Simulation summary

Within r²SCAN on HSE06 geometries, F on O's site next to Y on Ti's site in anatase TiO2 (I41/amd) (charge +1, spin 1/2, about C2v symmetry, nucleus: O with 2 Ti at 2.13 to 2.14 Å and 1 Y at 2.33 Å, with the most spin) (remark: a lower, rearranged state exists) is found to have a ¹⁷O quadrupole coupling constant of -13.7 MHz and a net unpaired spin inside the atomic Voronoi polyhedron of 0.842 electrons.
Within r²SCAN on HSE06 geometries, the tungsten-aluminum pair (W_{Hf}–Al_{Zr}) in ordered Hf₀.₅Zr₀.₅O₂ (Pc, #7) (polar orthorhombic phase, Hf and Zr in alternate (001) planes, charge 0, spin 1/2, about C1 symmetry, nucleus: O with 1 W at 1.91 Å, 1 Hf at 2.23 Å and 1 Zr at 2.23 Å, 1.91 Å from the atom with the most spin) is found to have a ¹⁷O quadrupole coupling constant of 3.02 MHz and a net unpaired spin inside the atomic Voronoi polyhedron of 0.032 electrons.
Within HSE06 hybrid DFT, the vacancy-tungsten pair (V_{Zn}–W_{In}) in InGaZnO₄ (P2/m, #10) (Ga and Zn ordered in rows, charge 0, spin 1/2, on the In site with 6 O at a mean 2.19 Å, about C1 symmetry, nucleus: O with 1 Ga at 1.92 Å, 2 In at 2.16 to 2.19 Å and 1 W at 2.60 Å, 2.6 Å from the atom with the most spin) (remark: sensitive to the k-mesh) is found to have a ¹⁷O quadrupole coupling constant of -1.78 MHz, a quadrupolar asymmetry parameter ηQ of 0.23, a net unpaired spin inside the atomic Voronoi polyhedron of 0.012 electrons, an integrated s spin density inside the atomic PAW sphere of 0.002 electrons and a PAW-sphere p spin population of the atom of 0.004 electrons.
Sb on Sn's site next to Zn on Sn's site in rutile SnO2 (P42/mnm) (charge 0, spin 1/2, about Cs symmetry, nucleus: O with 2 Sn at 2.13 to 2.16 Å and 1 Zn at 2.27 Å, with the most spin) was studied in r²SCAN on HSE06 geometries, where its ¹⁷O quadrupole coupling constant equals -11.2 MHz and its net unpaired spin inside the atomic Voronoi polyhedron equals 0.787 electrons.
Within r²SCAN on HSE06 geometries, palladium substituting for aluminum (Pd_{Al}) in α-Al₂O₃ (charge 0, spin 1/2, about C1 symmetry, nucleus: O with 3 Al at 1.87 to 2.02 Å and 1 Pd at 2.01 Å, 2.01 Å from the atom with the most spin, mean of 3 alike) is found to have a ¹⁷O quadrupole coupling constant of -4.25 MHz and a net unpaired spin inside the atomic Voronoi polyhedron of 0.019 electrons.
Within r²SCAN on HSE06 geometries, tellurium substituting for oxygen (Te_{O}) in monoclinic HfO₂ (charge +1, spin 1/2, on the O site with 3 Hf at a mean 2.08 Å, about C1 symmetry, nucleus: O with 3 Hf at 2.09 to 2.34 Å, 2.43 Å from the atom with the most spin) (remark: this charge is never the stable one) is found to have a ¹⁷O quadrupole coupling constant of 1.65 MHz and a net unpaired spin inside the atomic Voronoi polyhedron of 0.139 electrons.
Sr on La's site next to interstitial H in hexagonal La2O3 (P-3m1) (charge -1, spin 1/2, about Cs symmetry, nucleus: O with 3 La at 2.32 to 2.41 Å, 1 Sr at 2.44 Å and 1 H at 2.47 Å, 2.47 Å from the atom with the most spin, mean of 2 alike) was studied in r²SCAN on HSE06 geometries (remark: this charge is never the stable one), where its ¹⁷O quadrupole coupling constant equals 0.53 MHz and its net unpaired spin inside the atomic Voronoi polyhedron equals 0.064 electrons.
Within r²SCAN on HSE06 geometries, As on Si's site next to Sn on Si's site in alpha-quartz SiO2 (P3221) (charge 0, spin 1/2, about C1 symmetry, nucleus: O with 1 As at 1.74 Å and 1 Sn at 1.93 Å, 1.74 Å from the atom with the most spin) (remark: this charge is never the stable one) is found to have a ¹⁷O quadrupole coupling constant of -7.62 MHz and a net unpaired spin inside the atomic Voronoi polyhedron of 0.028 electrons.
Ni on Zr's site in monoclinic ZrO2 (P21/c) (charge +2, spin 1, about C1 symmetry, nucleus: O with 1 Ni at 1.86 Å and 2 Zr at 2.11 to 2.17 Å, 2.59 Å from the atom with the most spin) was studied in r²SCAN on HSE06 geometries (remark: a lower, rearranged state exists), where its ¹⁷O quadrupole coupling constant equals -7.53 MHz and its net unpaired spin inside the atomic Voronoi polyhedron equals 0.035 electrons.
Cu on Zn's site next to In on Zn's site in wurtzite ZnO (P63mc) (charge +1, spin 1/2, about C1 symmetry, nucleus: O with 1 Cu at 1.91 Å and 3 Zn at 1.95 to 2.01 Å, 1.91 Å from the atom with the most spin) was studied in PBEsol on HSE06 geometries (remark: the sign means little, as η is near 1), where its ¹⁷O quadrupole coupling constant equals -1.41 MHz.
The zirconium-iron pair (Zr_{Ga}–Fe_{Ga}) in beta-Ga₂O₃ (C2/m, #12) (charge +1, spin 5/2, on the Ga site with 6 O at a mean 2.00 Å and the Ga site with 6 O at a mean 2.00 Å, about C1 symmetry, nucleus: O with 1 Ga at 1.85 Å, 1 Fe at 2.01 Å and 1 Zr at 2.01 Å, 2.01 Å from the atom with the most spin) was studied in r²SCAN on HSE06 geometries, where its ¹⁷O quadrupole coupling constant equals -3.64 MHz and its net unpaired spin inside the atomic Voronoi polyhedron equals 0.115 electrons.
The vacancy-fluorine pair (V_{O}–F_{O}) in HfSiO₄ (I4₁/amd, #141) (charge -2, spin 1/2, about Cs symmetry, nucleus: O with 1 Si at 1.75 Å and 2 Hf at 2.08 to 2.20 Å, 3.91 Å from the atom with the most spin, mean of 2 alike) was studied in HSE06 hybrid DFT (remark: the sign means little, as η is near 1), where its ¹⁷O quadrupole coupling constant equals -3.05 MHz and its quadrupolar asymmetry parameter ηQ equals 0.91.
The vacancy-germanium pair (V_{O}–Ge_{Y}) in cubic Y₂O₃ (Ia-3, #206) (charge 0, spin 1/2, on the Y site with 6 O at a mean 2.28 Å, about C1 symmetry, nucleus: O with 1 Ge at 1.92 Å and 3 Y at 2.31 to 2.44 Å, 1.92 Å from the atom with the most spin) was studied in r²SCAN on HSE06 geometries (remark: this charge is never the stable one), where its ¹⁷O quadrupole coupling constant equals -3.08 MHz and its net unpaired spin inside the atomic Voronoi polyhedron equals 0.043 electrons.
Within r²SCAN on HSE06 geometries, a vacancy of O next to a vacancy of O in rutile GeO2 (P42/mnm) (charge +1, spin 1/2, about C2h symmetry, nucleus: O with 3 Ge at 1.87 to 1.88 Å, 4.36 Å from the atom with the most spin, mean of 4 alike) is found to have a ¹⁷O quadrupole coupling constant of 7.74 MHz and a net unpaired spin inside the atomic Voronoi polyhedron of 0.004 electrons.
F on O's site next to Mg on Ti's site in tetragonal SrTiO3 (I4/mcm) (charge 0, spin 1/2, on the O site with 4 Sr and 2 Ti at a mean 2.49 Å, about C1 symmetry, nucleus: O with 1 Ti at 2.02 Å, 1 Mg at 2.04 Å and 3 Sr at 2.72 to 2.83 Å, with the most spin) was studied in r²SCAN on HSE06 geometries (remark: this charge is never the stable one; some of the distortion may be the host's own), where its ¹⁷O quadrupole coupling constant equals -10.1 MHz and its net unpaired spin inside the atomic Voronoi polyhedron equals 0.574 electrons.
Within r²SCAN on HSE06 geometries, the vacancy-gallium pair (V_{O}–Ga_{Mg}) in rock-salt MgO (charge 0, spin 1/2, about C4v symmetry, nucleus: O with 6 Mg at 2.10 to 2.12 Å, 3.5 Å from the atom with the most spin, mean of 4 alike) is found to have a ¹⁷O quadrupole coupling constant of -0.38 MHz and a net unpaired spin inside the atomic Voronoi polyhedron of 0.006 electrons.
The phosphorus-phosphorus pair (P_{Si}–P_{Si}) in Si₂N₂O (Cmc2₁, #36) (charge +1, spin 1/2, about C1 symmetry, nucleus: O with 1 P at 1.50 Å, 2.22 Å from the atom with the most spin) was studied in r²SCAN on HSE06 geometries (remark: this charge is never the stable one), where its ¹⁷O quadrupole coupling constant equals -4.86 MHz and its net unpaired spin inside the atomic Voronoi polyhedron equals 0.170 electrons.